First-principles data

AgCl4Nd (P4/nbm, #125) / r²SCAN+rVV10 (on a learned potential's structures, which DFT didn't relax again where its forces were small, with any size correction from that potential's own relaxations) / Cl vacancy migration barrier along the lowest-energy path: 0.20 eV